Simulation summary

Formula & Case & Theory & Remark & Standard Gibbs energy difference (products − reactants) at 25 °C [kJ/mol] \\
\hline
aqueous conversion of [Hg(NH2OH)2(H2O)3]²⁺ (distorted square pyramidal, singlet, ligand bound by 2 amine N, protonated at O on N ×2) to [Hg(NH2OH)2(H2O)]²⁺ (T-shaped, singlet, ligand bound by 2 amine N, protonated at O on N ×2) & balanced by liquid water; ligand, in any protonation state: hydroxylamine & r2SCAN-D4/SMD//B3LYP-D4 with no outer waters & not checked against measurements & 21.4 \\